Simulation summary

NaAg5In in I-4m2, #119 was studied in r²SCAN, where its density equals 8.10 g/cm³, its decomposition energy (negative if stable) equals 16 meV atom⁻¹, its cohesive energy of the solid equals 2.61 eV atom⁻¹ and its Fermi-level density of states equals 0.23 per eV per atom.